- Nb2Mg3Se8 [C2/m, no. 12]: HSE06 average first-shell bond length around the Se site 2.616 angstrom
- NbTiSe4 [C2/m, no. 12]: PBEsol average first-shell bond length around the Se site 2.533 angstrom
- C4H7I2NSe2 [Cc, no. 9]: PBEsol average first-shell bond length around the Se site 1.905 angstrom
- C4Se6 [P21/c, no. 14]: rVV10 average first-shell bond length around the Se site 1.897 angstrom
- MgGeAl2In2Se8 [Cm, no. 8]: r²SCAN average first-shell bond length around the Se site 2.655 angstrom
- Pb2HgSe2Cl2 [C2/m]: r²SCAN average first-shell bond length around the Se site 2.476 angstrom
- WSe3 [C2/m, no. 12]: PBEsol average first-shell bond length around the Se site 2.476 angstrom
- AgLa4Se7 [C2/m, no. 12]: r²SCAN average first-shell bond length around the Se site 2.935 angstrom
- BaSe6 [C2/c, no. 15]: PBEsol average first-shell bond length around the Se site 2.434 angstrom
- RbKCs2Se6 [Cm, no. 8]: r²SCAN average first-shell bond length around the Se site 2.380 angstrom
- C2H4N2NiSe4 [P21/c, no. 14]: rVV10 average first-shell bond length around the Se site 1.896 angstrom
- C7H5BrSe2 [P21, no. 4]: r2SCAN+D3(BJ) average first-shell bond length around the Se site 1.728 angstrom
- Hg2Cs2Se3 [C2/m, no. 12]: HSE06 average first-shell bond length around the Se site 2.731 angstrom
- Lu2Si2Se7 [C2/m, no. 12]: HSE06 average first-shell bond length around the Se site 2.261 angstrom
- Cs2Se5 [C2/m]: r²SCAN average first-shell bond length around the Se site 2.860 angstrom
- C4H10N4Se2 [P21/c, no. 14]: HSE06+D3 average first-shell bond length around the Se site 1.874 angstrom
- Y2SrSe4 [P2/m, no. 10]: HSE06 average first-shell bond length around the Se site 2.948 angstrom
- C8H7NSe2 [P21, no. 4]: HSE06+D3 average first-shell bond length around the Se site 1.782 angstrom
- C2H8CdI2N4Se2 [P21/c]: HSE06+D3 average first-shell bond length around the Se site 1.876 angstrom
- CdLaCsSe3 [Cmcm, no. 63]: HSE06 (remark: doubtful: the result may have an error that comes from the set-up or the analysis) average first-shell bond length around the Se site 2.803 angstrom
- C2H9N4Se4P [Cc, no. 9]: rVV10 average first-shell bond length around the Se site 2.016 angstrom
- SnBa2O2Se2 [P21/m, no. 11]: r²SCAN average first-shell bond length around the Se site 2.469 angstrom
- C5H8Se3 [C2/c, no. 15]: HSE06+D3 average first-shell bond length around the Se site 1.888 angstrom
- C2H4N2Se2 [P21/c, no. 14]: r2SCAN+D3(BJ) average first-shell bond length around the Se site 1.802 angstrom
- C8H18N2Se4 [C2/m, no. 12]: HSE06+D3 average first-shell bond length around the Se site 1.824 angstrom
- C4H6Se2 [P21/c, no. 14]: HSE06+D3 average first-shell bond length around the Se site 1.632 angstrom
- CH7P7Se4 [Pc, no. 7]: r2SCAN+D3(BJ) average first-shell bond length around the Se site 2.091 angstrom
- Ti2CoSe4 [C2/m, no. 12]: PBEsol average first-shell bond length around the Se site 2.501 angstrom